First-principles data

1. amorphous SiO₂ surface at a coverage of 4.1 Si-CH₃ groups per nm², surface Si atom (bonded to 3 O, and to O of the adsorbate; 2.0 Å below the adsorbate-free surface's top heavy atom) beside reacted 2,2,6,6-tetramethyl-3,5-heptanedione (enol) (turned into C12H23O2 (with CH3 from the slab, on Si)), surface concentration Γ = 0.34 nm⁻²: r2SCAN+rVV10 (remark: one small patch, and a learned potential made the glass; other products may be lower) shortest bond length Si-O 1.61 Å, longest bond length Si-O 1.64 Å, bond length Si-O (to the adsorbate) 1.61 Å